Computed values

## H/Si(001)-(2×1), H-covered everywhere but the reaction site, reaction BH2* + H* → BH* + H2(g) (elimination from an adsorbed fragment; the group's H leaves with the other site's H) at the two atoms of one dimer (Si-BH2 and Si-H), 2.36 nm² cell
RPBE//r²SCAN+rVV10 results
remark: not checked against measurements
overall reaction energy to separated products, best site found: 1.30 eV